First-principles data

r2SCAN+rVV10 gives the bismuth–strontium anti-site defect pair in SrBi3 [Pm-3m, no. 221] (charge: 0) a ΔE for site exchange of a nearby atom pair of 1.90 eV.

r²SCAN gives a neutral bismuth vacancy (VBi) in Ga8BiAs7 [F-43m, no. 216] (Bi-rich) a defect formation enthalpy ΔH_f of 2.01 eV.